Compound; Space group; Case; Theory; Ionization potential [eV]
ordered HfS1.4Se0.6; Cm; two-dimensional (2D) nanosheet, 2-layer; rVV10; 6.09